Computed values

ZrTi₂N₃ (space group I4/mmm) by DFT (PBEsol) -> electronic density of states near the Fermi level (within about 0.2 eV) 0.379 states/eV per atom
SnSiO₄ (space group P2), [100] axis strained uniaxially by +3% by MACE-MPA-0 (machine-learned potential) -> E_strain 2.761 meV per atom, uniaxial stress (+ tensile, − compressive) 1.994 GPa
Cd₂PbGeAs₄ (space group I4̄) by DFT (r2SCAN) -> average volume per atom 27.6 Å³/atom
AlBN₂ (space group Amm2), external pressure of 4 GPa by PBE+D3(BJ) -> calculated band gap 2.69 eV